Simulation summary

NbTi2Mo3N6 (space group P3m1); LDA; density of electronic states g(E) within roughly 0.4 eV on either side of the Fermi level 0.536 states/eV per atom
Al2Rh (space group P4/mmm); r2SCAN; density of electronic states g(E) within roughly 0.4 eV on either side of the Fermi level 0.341 states/eV per atom
ordered MoSe₀.₇₅Te₁.₂₅ (space group Pm), P = 4 GPa; r2SCAN+rVV10 (remark: doubtful: the average over energy may be far from the value at the Fermi level itself, and can even change the other way); density of electronic states g(E) within roughly 0.4 eV on either side of the Fermi level 0.295 states/eV per atom
Ba₂La₂MnO₆ (space group I4/mmm), uniaxial ε_[110] = -1.5%, ε_⊥ = 0; PBEsol (remark: doubtful); density of electronic states g(E) within roughly 0.4 eV on either side of the Fermi level 0.204 states/eV per atom; spin polarisation of the electronic states near the Fermi level -36.58 %
ordered Sn₀.₂₅Ge₀.₅Si₀.₂₅ (space group Cm), ordering with R3m symmetry, 75% of pairs unlike; LDA; density of electronic states g(E) within roughly 0.4 eV on either side of the Fermi level 0.065 states/eV per atom; energy relative to the Cm ordering with 62% unlike pairs 33.62 meV atom⁻¹
Fe₄O₅ (space group Cmcm); PBEsol (remark: not the ground state; doubtful: the average over energy may be far from the value at the Fermi level itself, and can even change the other way); density of electronic states g(E) within roughly 0.4 eV on either side of the Fermi level 0.732 states/eV per atom; spin polarisation of the electronic states near the Fermi level -51.61 %
WMoTe4 (space group P21/m), +1.5% shear strain between [010] and [001]; PBE; density of electronic states g(E) within roughly 0.4 eV on either side of the Fermi level 0.327 states/eV per atom
B₂NP (space group P3m1), P = 6 GPa; GFN1-xTB (tight binding); density of electronic states g(E) within roughly 0.4 eV on either side of the Fermi level 0.196 states/eV per atom
Ta₃TiO₈ (space group Immm), P = 20 GPa; PBEsol; density of electronic states g(E) within roughly 0.4 eV on either side of the Fermi level 0.438 states/eV per atom
HfVO₄ (space group P-42₁m), ferromagnetically ordered; PBEsol; density of electronic states g(E) within roughly 0.4 eV on either side of the Fermi level 0.354 states/eV per atom; spin polarisation of the electronic states near the Fermi level 95.19 %; largest local magnetic moment (spin contribution) 1.001 μB
bilayer iridate Sr₃Ir₂O₇ (space group Ccce), under uniaxial strain of -1% in the [100] direction; r2SCAN (remark: doubtful); density of electronic states g(E) within roughly 0.4 eV on either side of the Fermi level 0.513 states/eV per atom
Pb₂HgSe₃ (space group P-3m1); PBE; density of electronic states g(E) within roughly 0.4 eV on either side of the Fermi level 0.600 states/eV per atom